Computed values

Task: estimate the HSE06 on r2SCAN+rVV10 geometries result for ZrO2:Ga (Pca2₁, 6.25% cation-site substitution, 1.56% of O sites vacant for charge balance) ((111) film at +2% biaxial strain, one quasi-random Zr30Ga2O63 cell, uniform polarization reversal through the tetragonal structure) (remark: not checked against measurements; the tetragonal structure is distorted; the reversed state isn't stable).
Answer: barrier to reach the tetragonal phase 11.7 meV per formula unit